Computed values

Calculations on a neutral C interstitial in Zr4InSiC2 (P-6m2) (32-atom cell) with DFT (PBEsol) yield a DOS near EF (about ±0.4 eV) of 0.343 states/eV per atom. With r2SCAN-L, we obtain for a Br-on-N substitution (BrN) (site 2 of 2) in rhombohedral Al8C3N4 (R-3m) (8.33% Br doping) a DOS near EF (about ±0.4 eV) of 0.073 states/eV per atom. With DFT (PBEsol), we obtain for W substituting for Ta in TaFeSi (Pnma) (1 in 8) a DOS near EF (about ±0.4 eV) of 0.725 states/eV per atom. With HSE06 hybrid DFT, we obtain for a Zr-on-Y substitution (ZrY) (site 2 of 2) in monoclinic Y3SnTe2 (C2/m) (site fraction 1/15) a DOS near EF (about ±0.4 eV) of 0.323 states/eV per atom. With DFT-LDA, we obtain for Au3In (Pmmn) a DOS near EF (about ±0.4 eV) of 0.317 states/eV per atom. With SG4, we obtain for a neutral O interstitial defect (O_i) in tetragonal Ca2Ag (I4/mcm) (24-atom supercell) a DOS near EF (about ±0.4 eV) of 0.702 states/eV per atom. With HSEsol+SOC, we obtain for orthorhombic MgCd2Y3Au2Ag (Amm2) a DOS near EF (about ±0.4 eV) of 0.538 states/eV per atom and an energy of mixing ΔE_mix (reference states: Mg3Y3Au2Ag and Cd3Y3Au2Ag, both in space group P-62m) of -9.014 meV/atom. With optB88-vdW, we obtain for orthorhombic IrNiRhAl4 (Amm2) a DOS near EF (about ±0.4 eV) of 0.395 states/eV per atom. Calculations on a neutral B interstitial defect (B_i) in tetragonal LaAl4 (I4/mmm) (25-atom supercell) with r2SCAN meta-GGA yield a DOS near EF (about ±0.4 eV) of 0.407 states/eV per atom. With r2SCAN meta-GGA, we obtain for Hf2Zr3TiN6 (C2/m) a DOS near EF (about ±0.4 eV) of 0.363 states/eV per atom. With r2SCAN meta-GGA, we obtain for a neutral Ti-site vacancy (VTi) in orthorhombic TiTaPt2Al4 (Pmm2) (32-atom supercell) a DOS near EF (about ±0.4 eV) of 0.561 states/eV per atom. Calculations on a neutral Al-site vacancy (VAl) (site 5 of 5) in monoclinic InAl5N4P2 (Cm) (36-atom supercell) with r2SCAN meta-GGA yield a DOS near EF (about ±0.4 eV) of 0.146 states/eV per atom. With HSE06 hybrid DFT, we obtain for a neutral Ti-on-W antisite in HfTiWGe6 (P2) (36-atom cell) a DOS near EF (about ±0.4 eV) of 0.250 states/eV per atom. With MS1, we obtain for V substituting for Ti in TiAl2 (I41/amd) (1 in 8) a DOS near EF (about ±0.4 eV) of 0.458 states/eV per atom. With r2SCAN meta-GGA, we obtain for a neutral W interstitial (W_i) in hexagonal HfWRuC (P-6m2) (32-atom supercell) a DOS near EF (about ±0.4 eV) of 0.511 states/eV per atom. With DFT (PBEsol), we obtain for a neutral Na-site vacancy (VNa) in tetragonal sodium zinc antimonide (P4/nmm) (24-atom simulation cell, -1.5% equibiaxial strain parallel to (001)) a DOS near EF (about ±0.4 eV) of 0.178 states/eV per atom. Calculations on orthorhombic InGa4P2N2Sb (Imm2) with WC yield a DOS near EF (about ±0.4 eV) of 0.171 states/eV per atom. With HSE06 hybrid DFT, we obtain for a Sr-on-Ba substitution (SrBa) in orthorhombic Ba2Pd3Ga4Sn (C222) (site fraction 1/6) a DOS near EF (about ±0.4 eV) of 0.407 states/eV per atom. Calculations on V6IrAl (Pm-3) with HSE06 hybrid DFT yield a DOS near EF (about ±0.4 eV) of 0.637 states/eV per atom. Calculations on hexagonal tantalum(IV) selenide (P-6m2) with r2SCAN+D3(BJ)-ATM yield a DOS near EF (about ±0.4 eV) of 0.636 states/eV per atom. With HSE06 hybrid DFT, we obtain for Ca2Pt2Pd2P3 (I-4m2) a DOS near EF (about ±0.4 eV) of 0.267 states/eV per atom. Calculations on a neutral Pd-on-Ti antisite defect (PdTi) in tetragonal Sr2TiPd3As4 (P-4m2) (40-atom supercell) with HSEsol yield a DOS near EF (about ±0.4 eV) of 0.299 states/eV per atom. With PBEsol+D3(BJ), we obtain for tetragonal Au5In (P4/mmm) a DOS near EF (about ±0.4 eV) of 0.330 states/eV per atom. With HSE06 hybrid DFT, we obtain for BaAlAsPO8 (P3m1) a DOS near EF (about ±0.4 eV) of 0.454 states/eV per atom.